First-principles data

crystal  case  theory  remark  Co impurity moment [μ_B]
cobalt at a Σ7 (321)[-111] symmetrical tilt grain boundary in face-centered cubic copper  substitutional at Cu site, 4.18 solute atoms/nm²  LDA  the solute's site lies off the boundary plane  1.08
Co in fcc Ir (at the Σ3 (112)[1-10] STGB)  substitutional at Ir site, 1.38 solute atoms/nm²  PBEsol  -  1.28
fcc Rh Σ3(111)[1-10] symmetric tilt GB (coherent twin) with Co solute  substitutional at Rh site, 5.33 solute atoms/nm²  PBEsol  -  1.72